First-principles data

According to TASK, vacant O site near the boundary between non-crystalline Al2O3 and non-crystalline InGaZn4O7 (5.2 Å into the amorphous Al2O3 from interface 1, at a site bonded to 3 Al) (remark: one site in one model; one charge is only metastable; a nearby site is lower; a lower state of another sort isn't counted; includes a wider rearrangement of the stack; not converged with the cell's size; a lower structure may be missing; the same calculation in HSE06 missed its lab check) has a trap energy ET − EV for the +2/0 transition, with respect to the a-InGaZn4O7 valence band of 3.15 eV.

According to LDA, rock-salt AlN co-doped with 8.33 at.% Mg and 4.17 at.% Ta (cation basis) (stress-free, one quasi-random Al42Mg4Ta2N48 cell) (remark: not checked against measurements) has a cell length a of 4.057 Å.

According to r2SCAN+rVV10 on r2SCAN geometries, one impact of a neutral 50 eV Ar atom on bare silicon (100) with p(2×2) dimer buckling (incident at 75° from the normal, on a line that passes 0.90 Å from Si at the top and 1.96 Å from Si 0.7 Å below the top, slab at 0 K, at the moment of the greatest force on the projectile) (remark: not checked against measurements; one trajectory, not a mean) has a potential energy V (zero for the slab at rest with the projectile far away) of 9.36 eV.

At the r2SCAN+rVV10 level, the etch step (*O)2SiF2 + PF3(g) → (*O)SiF3 + *OPF2 (PF3 breaking the Si-O back bond; once the site has reacted with 1 HF) on amorphous SiO2 with 4.1 OH per nm² (at the Si that starts bonded to F at 1.57, F at 1.58, O at 1.60 and O at 1.61 Å, whose 1.61 Å bond breaks, 1.45 nm² cell) (remark: one patch of a glass that a learned potential made; one site of one small amorphous model; the surface is metastable, as it has a lower form; charges from the smooth valence density) shows a net charge of the gas-derived atoms at the transition state from Bader analysis of -0.13 e and a total Bader charge of the gas-derived atoms in the adsorbed product state of -0.09 e.

According to r2SCAN+rVV10, Li-doped, O-deficient tetragonal ZrO2 (P42/nmc) with Li on 6.25% of cation sites and compensating vacancies on 4.69% of O sites (stress-free, one quasi-random Zr30Li2O61 cell) (remark: this method missed its lab check; linear only in small fields) has an εr^S (static, mean) of 37.4, a lowest eigenvalue of the clamped static dielectric tensor of 23.6, a median principal value of the static relative permittivity tensor, constant strain of 32.7 and a largest eigenvalue of the static dielectric tensor at fixed strain of 55.9.

According to ωB97M-V//ωB97X-D3(BJ), the gas-phase dissociation AlH(SiH3)⁺ → Al(SiH3)⁺ + H (remark: not checked against measurements) has a dissociation energy (T = 0 K) of 2.90 eV.

According to r2SCAN+rVV10, C2H2 adsorbed on amorphous Al2O3 with 7.2 OH per nm² (coverage 0.90 per nm², intact) (remark: one small patch, and a learned potential made the glass; the surface is metastable, as it has a lower form; at best metastable, as a reacted form is lower in r2SCAN+rVV10; some Bader basins are ill defined) has an adsorbate net charge from Bader analysis of 0.02 e.

According to PBE0-D3(BJ), gaseous MoCl5(OtBu) has a μ of 5.89 D, a HOMO eigenvalue of -8.48 eV, a computed HOMO–LUMO gap of 3.23 eV, a ZPE of 348.8 kJ/mol, a standard entropy S° at 298 K of 539 J/(mol K) and a harmonic ν̃ of the most intense IR band of 1006 cm⁻¹.